DFT results

Ni2MnGa (space group Fm-3m), +1% biaxial strain in the (001) plane / WC / total magnetic moment per atom 1.03 μ_B/atom; vs experimental value: unstrained Ni2MnGa (Fm-3m): saturation moment per atom 1.05 μB